According to r2SCAN meta-GGA, an O atom (bonded to 3 Ga; 3.19 Å from the defect) at an O vacancy (charge 0; the missing O was bonded to 3 Ga; nearest metals Ga at 1.5 Å, Ga at 1.7 Å, Ga at 1.9 Å, Ga at 3.6 Å and Ga at 3.6 Å) in amorphous InGaO_x (In/Ga = 1/5) (remark: such values missed their lab check; a learned potential made the glass) has a C_Q(¹⁷O) of 6.04 MHz and a η_Q of 0.08. According to HSE06 on r2SCAN geometries, an O atom (bonded to 1 In, 2 Ga and 1 Zn; 2.99 Å from the defect) at an O vacancy with one H 2.9 Å away (charge -1; as H on metal; the missing O was bonded to 3 In; the metals nearest to the vacant site are In at 1.9 Å, In at 1.9 Å, In at 2.0 Å, Zn at 2.9 Å and Ga at 3.5 Å) in amorphous InGaZnO4 quenched at 3 K/ps (remark: such values missed their lab check; a learned potential made the glass; metals trap two of the electrons, and in HSE06 such forms are almost never as stable as charge +1; includes a lasting rearrangement of the glass) has a C_Q(¹⁷O) of -2.34 MHz. At the r2SCAN meta-GGA level, an O atom (bonded to 1 In and 3 Zn at 1.98 to 2.15 Å) in amorphous InZnO_x (In/Zn = 1/5) (sample 3, generated by quenching, no defect introduced) (remark: such values missed their lab check; a learned potential made the glass) shows a C_Q(¹⁷O) of 2.46 MHz and a η_Q of 0.26. At the HSE06 on r2SCAN geometries level, an O atom (bonded to 3 In at 2.07 to 2.16 Å) in amorphous In-Ga-Zn oxide (In:Ga:Zn = 3:1:1) (defect-free, quenched sample 8) (remark: such values missed their lab check; a learned potential made the glass) shows a C_Q(¹⁷O) of 3.85 MHz. At the HSE06 on r2SCAN geometries level, an O atom (bonded to 1 In and 2 Ga; 3.69 Å from the defect) at interstitial H (charge +1; as a hydroxyl; nearest metals Ga at 2.4 Å, Zn at 2.6 Å, In at 3.0 Å, Ga at 3.1 Å and Zn at 3.3 Å) in a-In–Ga–Zn–O with cation ratio In:Ga:Zn = 1:3:2 (remark: such values missed their lab check; a learned potential made the glass; the sign means little, as η is near 1) shows a C_Q(¹⁷O) of 4.83 MHz. According to r2SCAN meta-GGA, an O atom (bonded to 2 Ga and 1 Zn; 2.19 Å from the defect) at an O vacancy with one H 3.0 Å away (charge -1; as H on metal; the missing O was bonded to 2 Ga and 2 Zn; the metals nearest to the vacant site are Ga at 1.1 Å, Ga at 1.7 Å, Zn at 2.5 Å, Ga at 3.2 Å and Zn at 3.4 Å) in amorphous GaZnO_x (Ga/Zn = 2/1) (remark: such values missed their lab check; a learned potential made the glass; metals trap two of the electrons; includes a lasting rearrangement of the glass) has a C_Q(¹⁷O) of 4.96 MHz and a η_Q of 0.28. At the r2SCAN meta-GGA level, an O atom (bonded to 2 In and 1 Zn; 3.17 Å from the defect) at an O vacancy holding one H (charge +1; as H on metal; the missing O was bonded to 1 Ga and 2 Zn; nearest metals Ga at 1.9 Å, Zn at 1.9 Å, Zn at 2.5 Å, Ga at 3.3 Å and Zn at 3.4 Å) in a-In–Ga–Zn–O with cation ratio In:Ga:Zn = 1:1:2 (remark: such values missed their lab check; a learned potential made the glass) shows a C_Q(¹⁷O) of 5.30 MHz and a η_Q of 0.62. At the r2SCAN meta-GGA level, an O atom (bonded to 3 In; to 3 In and 1 Zn without the defect; 1.98 Å from the defect) at interstitial H (charge -1; as a hydroxyl; nearest metals In at 2.4 Å, In at 2.5 Å, Zn at 2.6 Å, Zn at 2.8 Å and In at 3.0 Å) in amorphous InZnO_x (In/Zn = 1/3) (remark: such values missed their lab check; a learned potential made the glass; it may ionize in a larger cell; metals trap two of the electrons, and in HSE06 such forms are almost never as stable as charge +1; the sign means little, as η is near 1) shows a C_Q(¹⁷O) of 3.89 MHz and a η_Q of 0.90.